LaYAc2Sb2 [P-4m2]
functional: DFT-PBEsol
density: 7.72 g/cm³
states at Fermi level: 1.16 per eV per atom

ZnInAlS4 [I-4, No. 82]
functional: r2SCAN+rVV10
density: 3.57 g/cm³
energy above competing phases: 22 meV/atom
cohesive energy: 3.92 eV/atom

CaPd3B [Pm-3m, No. 221]
functional: DFT-r2SCAN
density: 7.88 g/cm³
cohesive energy: 4.67 eV/atom
states at Fermi level: 0.777 per eV per atom

La2MgCu2 [Cmmm, No. 65]
functional: DFT-r2SCAN
density: 5.72 g/cm³
energy above competing phases: -7 meV/atom
cohesive energy: 3.65 eV/atom
states at Fermi level: 0.73 per eV per atom